formula & space group & system & theory & remark & result \\
\hline
A15 Nb3Al & Pm-3n & Li substituting for Al, 25% Li & LDA (VWN) & - & density of states within about 0.4 eV of the Fermi level 1.294 states/eV per atom \\
Zr2Sn3S7Se3 & Cm & - & DFT-LDA & - & volume 22.4 Å³ per atom \\
Sc12TiAl3 & P4/mmm & neutral native Al interstitial, cell size N_atoms = 32 & HSE06 hybrid DFT & - & density of states within about 0.4 eV of the Fermi level 0.891 states/eV per atom \\
SnGe13 & R3m & neutral vacant Ge site (site 13 of 13), 42-atom simulation cell, Sn-rich chemical potentials & r2SCAN meta-GGA & - & formation energy 1.10 eV \\
Co4NiPd3 & P-6m2 & - & PET-OMat-S (machine-learned potential) & - & volume 12.7 Å³ per atom \\
CsRb4Br5 & I4/mmm & (110) facet, d_slab = 10.4 Å & HSE06 hybrid DFT & - & theoretical smallest direct gap 5.254 eV \\
Pd7InSb2 & I4/mmm & neutral Sb vacancy, 30-atom cell & r2SCAN meta-GGA & - & mean outward shift of the defect site's first shell of neighbours -0.067 Å; largest shift of a host atom 0.161 Å \\
Pt4Cu5 & I4/mmm & (001) facet, d_slab = 7.6 Å & HSE06 hybrid DFT & - & density of states within about 0.2 eV of the Fermi level 0.514 states/eV per atom \\
BaAl2Ti2O8 & P-3 & Al-site Zn, on 1 of 4 sublattice sites & r2SCAN+rVV10 & - & net spin moment of the cell 1 μB; largest spin moment on one atom 0.182 μB \\
Ca2PbI6 & P-31m & 2D form, 1 layer thick & HSE06+D3 & - & theoretical band gap 4.33 eV \\
Ta7VC8 & P-1 & C-site B (site 4 of 4), on 1 of 16 sublattice sites & HISS & doubtful: the cell isn't fully relaxed & density of states within about 0.4 eV of the Fermi level 0.258 states/eV per atom \\
Zr3RhGa5 & P-62m & - & r2SCAN+SOC & - & density of states within about 0.2 eV of the Fermi level 0.357 states/eV per atom \\
LaPbSbO6 & P312 & (11-20) facet, d_slab = 8.2 Å & DFT (PBEsol) & - & electron affinity 5.25 eV \\
Sc4CuAuAg6 & I4mm & - & HSEsol & - & density of states within about 0.4 eV of the Fermi level 0.290 states/eV per atom \\
Sc3Zr & P4/mmm & (110) facet, d_slab = 9.0 Å & r2SCAN meta-GGA & - & work function 2.93 eV \\
Ti2CO & - & (110) film, about 8 Å thick, with V for the outermost Ti & HSE06 hybrid DFT & - & theoretical band gap 0.00 eV \\